crystal, symmetry, theory, remark, energy relative to the P63/mmc structure [meV/atom]
epsilon-InSe, P-6m2, PBE+D3, -, -0.83
cubic diamond (carbon), -, AIREBO (force field), doubtful: it includes the strain energy of another functional's geometry, -3.35
rock-salt ZnS, Fm-3m, PET-MAD-S 1.6+D3(BJ) (machine-learned potential), -, 3.48
AgCuN, P-6m2, rSCAN, doubtful: it includes the strain energy of another functional's geometry, -179.7
NiSb (nickel monoantimonide), "Fm-3m, cubic", WC, doubtful: it includes the strain energy of another functional's geometry, 284.4
w-boron nitride, "P63mc, hexagonal", rev-vdW-DF2, -, 14.20
WC-type NbN, P-6m2, WC, doubtful: it includes the strain energy of another functional's geometry, -13.33
9R-barium metagermanate, -, DFT (LDA), doubtful: it includes the strain energy of another functional's geometry, -39.53
BaCO3, R32, MACE-MPA-0 (machine-learned potential), -, -49.99
Mg2Sr, "Fd-3m, cubic", optB88-vdW, doubtful: it includes the strain energy of another functional's geometry, 3.71
β-salt of tartar, -, DFT (LDA), doubtful: it includes the strain energy of another functional's geometry, -16.87
CuSe (cupric selenide), "P63mc, hexagonal", r2SCAN+D4, doubtful: it includes the strain energy of another functional's geometry, 13.65